With r²SCAN+rVV10, we obtain for a surface O atom (bonded to Si, and to Hf of the adsorbate; 0.4 Å below the adsorbate-free surface's top heavy atom) beside the adsorbed product of the step O-H* + Hf(OiPr)4 → O-Hf(OiPr)3* + iPrOH on hydroxylated α-cristobalite SiO2(101) (single silanols, 4.9 OH/nm²) (surface coverage 0.61 nm⁻²) (remark: the product may have lower forms) an internuclear distance of the oxygen-silicon bond of 1.60 Å and a surface–adsorbate O–Hf bond length of 1.95 Å.